Calculated properties

When Si₅C in I4̄m2 is calculated with DFT-PBE, the density of states within about 0.4 eV of the Fermi energy is 0.078 states/eV per atom. We ran PW91 on nitrogen incorporated on the sulfur sublattice (N_S) (site 2 of 3) in TaPtS₃Se in P3m1 (substitution level 1/12) and found that its density of states within about 0.4 eV of the Fermi energy is 0.361 states/eV per atom. When tin incorporated on the silicon sublattice (Sn_Si) in LaCuSi in P6₃/mmc (substitution level 1/8) is calculated with DFT-PBEsol, the density of states within about 0.4 eV of the Fermi energy is 0.606 states/eV per atom. When a neutral magnesium self-interstitial (Mgᵢ) in BaMg₄Si₃ in P4/mmm (calculated in a cell of 32 atoms) is calculated with PBE+D4, the density of states within about 0.4 eV of the Fermi energy is 0.215 states/eV per atom.